When an oxygen vacancy (VO) in rutile (titanium dioxide) (charge +1, spin 1/2, about Cs symmetry, nucleus: Ti with 6 O at 1.99 to 2.05 Å, with the most spin) is calculated with DFT-HSE06 (remark: hardly checked against measurements for such a metal; the defect's images may have set the spin's place; its structure isn't quite that of the measured centre; the orbital term is left out, and may be large), the axial ⁴⁷Ti hyperfine coupling b (A∥ = a + 2b) is 12.9 MHz.